Computed values

Q: What does GGA-PBEsol give for a Cd dopant on a Ge site (Cd_Ge) in cubic hafnium cobalt germanide (Hf4Co7Ge6) in Im-3m, cubic (1 in 12)?
A: The ΔE_sub is 1.97 eV.

Q: What does GGA-PBEsol give for Ba substituting for Sr in SrSc2Te4 in P21/m (1 in 4)?
A: The ΔE_sub is -0.18 eV.

Q: What does r²SCAN give for a Mo dopant on a W site (Mo_W) in cubic tungsten iridium oxide (WIrO6) in Fm-3m, cubic (1 in 4) (remark: doubtful: the cells may be in different spin or electronic states, so their differences needn't come from the stated change)?
A: The ΔE_sub is 0.55 eV.

Task: estimate the rMS-RPBEl result for Ta substituting for Ti (site 2 of 2) in La4Ti3O12 in R-3 (1 in 6) (remark: doubtful: it includes the strain energy of another functional's geometry).
Answer: ΔE_sub 1.63 eV

Task: estimate the GGA-PBEsol result for a Sn dopant on a Ga site (Sn_Ga) in tetragonal magnesium rhodium gallium boride (Mg2Rh5GaB2) in P4/mbm, tetragonal (1 in 4).
Answer: ΔE_sub 0.65 eV

Task: estimate the r²SCAN result for an In dopant on a Ge site (In_Ge) in tetragonal MoGe2 (1 in 18).
Answer: ΔE_sub 0.89 eV

Q: What does PET-OMAD-S (machine-learned potential) give for a Bi dopant on a W site (Bi_W) in hP12-WB2 in P6_3/mmc, hexagonal (1 in 16)?
A: The ΔE_sub is 7.10 eV.

Task: estimate the SevenNet-0 (machine-learned potential) result for a Sb dopant on a Se site (Sb_Se) in tetragonal Cu2PdGeSe4 in I-42m, tetragonal (1 in 16).
Answer: ΔE_sub 0.55 eV

Q: What does MACE-MPA-0 (machine-learned potential) give for a Pd dopant on an Al site (Pd_Al) in MoSi2-type Au2Al in I4/mmm, tetragonal (1 in 9)?
A: The ΔE_sub is 0.44 eV.

Q: What does HSE give for a Pb dopant on an Al site (Pb_Al) (11-fold site) in delta-Al3Ni2 (1 in 18)?
A: The ΔE_sub is 1.63 eV.

Task: estimate the GGA-PBEsol result for a P dopant on a Te site (P_Te) in hexagonal scandium osmium telluride (Sc6OsTe2) in P-62m, hexagonal (1 in 6).
Answer: ΔE_sub -0.32 eV

Q: What does SevenNet-l3i5 (machine-learned potential) give for a Sb dopant on a Mo site (Sb_Mo) in hexagonal ordered W0.75Mo0.25SeTe in P-6m2, hexagonal (1 in 4) (remark: doubtful: it includes the strain energy of another functional's geometry)?
A: The ΔE_sub is 2.82 eV.

Q: What does HSE give for a W dopant on a Mo site (W_Mo) in tetragonal Ta-Mo compound Ta7Mo in P4/mmm, tetragonal (1 in 4)?
A: The ΔE_sub is 0.12 eV.

Q: What does SevenNet-0 (machine-learned potential) give for a Li dopant on a Mg site (Li_Mg) in monoclinic calcium magnesium ruthenium oxide (Ca2MgRuO6) in C2/m, monoclinic (1 in 4)?
A: The ΔE_sub is 2.51 eV.

Q: What does r²SCAN give for Zn substituting for Al in CaAu2Al in Pnma (1 in 8)?
A: The ΔE_sub is 0.41 eV.

Q: What does PET-MAD-S 1.6 (machine-learned potential) give for a Zr dopant on a Pt site (Zr_Pt) in moncheite (PtTe2) (1 in 9) (remark: doubtful: it relaxed to a cell whose proportions differ from the given one's by over 8%)?
A: The ΔE_sub is -0.72 eV.

Q: What does r²SCAN give for a Co dopant on a Ni site (Co_Ni) in monoclinic titanium nickel silicide (Ti3Ni2Si4) in C2/m, monoclinic (1 in 8)?
A: The ΔE_sub is 0.34 eV.

Task: estimate the r²SCAN result for Al substituting for Ge in Ba2GeP2 in P21/c (1 in 8).
Answer: ΔE_sub -0.14 eV

Task: estimate the r2SCAN+SOC result for a Si dopant on a Bi site (Si_Bi) in hexagonal Au-Sn-Bi compound Au2SnBi in P-6m2, hexagonal (1 in 8) (remark: doubtful: it includes the strain energy of another functional's geometry).
Answer: ΔE_sub 0.19 eV

Task: estimate the optB86b-vdW result for a Sn dopant on an Al site (Sn_Al) in trigonal Y-Pt-Al compound YPt2Al3 in P-3m1, trigonal (1 in 27) (remark: doubtful: it includes the strain energy of another functional's geometry).
Answer: ΔE_sub 1.00 eV

Q: What does PET-OMat-S (machine-learned potential) give for an Al dopant on a Hg site (Al_Hg) in monoclinic copper mercury fluoride (CuHgF5) in C2/m, monoclinic (1 in 4)?
A: The ΔE_sub is -8.27 eV.

Q: What does PET-OMat-S (machine-learned potential) give for a S dopant on an As site (S_As) in orthorhombic K2SiAs2 in Ibam, orthorhombic (1 in 12)?
A: The ΔE_sub is -0.66 eV.

Task: estimate the PET-MAD-S 1.6 (machine-learned potential) result for a Cd dopant on an Au site (Cd_Au) in tetragonal copper gold oxide (CuAuO2) in I4_122, tetragonal (1 in 8).
Answer: ΔE_sub -2.27 eV

Task: estimate the r²SCAN result for a Mo dopant on a Ti site (Mo_Ti) (next to 12 Nb and 2 Ti) in orthorhombic Ti-Nb compound Ti3Nb13 in Amm2, orthorhombic (1 in 6).
Answer: ΔE_sub -0.38 eV

Task: estimate the r²SCAN result for a Cd dopant on a Ga site (Cd_Ga) in tetragonal yttrium iridium gallium silicide (Y2Ir3GaSi4) in P-4m2, tetragonal (1 in 4).
Answer: ΔE_sub 0.63 eV

Q: What does SevenNet-l3i5 (machine-learned potential) give for a Bi dopant on a Te site (Bi_Te) in monoclinic Cu2CdGeSe3Te in Cm, monoclinic (1 in 4)?
A: The ΔE_sub is 1.00 eV.

Q: What does r²SCAN give for Al substituting for Ga in La2Ni3Ga2 in P21/m (1 in 8)?
A: The ΔE_sub is 0.05 eV.

Q: What does HSE06+D3(BJ) give for a Sb dopant on a Se site (Sb_Se) (site 1 of 6) in monoclinic TaWSSe3 in Cm, monoclinic (1 in 12) (remark: doubtful: it includes the strain energy of another functional's geometry)?
A: The ΔE_sub is 1.98 eV.

Task: estimate the PBEsol+D3(BJ) result for Hg substituting for B (site 4 of 4) in B3Si in C2/m (1 in 48) (remark: doubtful: it includes the strain energy of another functional's geometry).
Answer: ΔE_sub 5.74 eV

Task: estimate the GGA-PBEsol result for Zr substituting for Ca in CaRhAl5 in P4/mmm (1 in 4).
Answer: ΔE_sub -1.47 eV

Q: What does MACE-MPA-0 (machine-learned potential) give for a P dopant on an As site (P_As) in orthorhombic In4N2AsSb in Pmm2, orthorhombic (1 in 4)?
A: The ΔE_sub is -0.06 eV.

Task: estimate the r²SCAN result for Li substituting for Mg (8-fold site) in Mg4Au5Cu in P4/mmm (1 in 16).
Answer: ΔE_sub 0.09 eV